Simulation summary

GdPtAl3 (I4mm) by r2SCAN (remark: the magnetic order is undecided) → total magnetic moment per atom 1.45 μB/atom
Be2TiSe4 (I-42m) by HSE06+D3 → total magnetic moment per atom 0.00 μB/atom
Cr<sub>2</sub>Te<sub>2</sub>I (Pnma) by r2SCAN+rVV10 → total magnetic moment per atom 1.40 μB/atom
CsIr2SiAs (I4mm) by r2SCAN → total magnetic moment per atom 0.00 μB/atom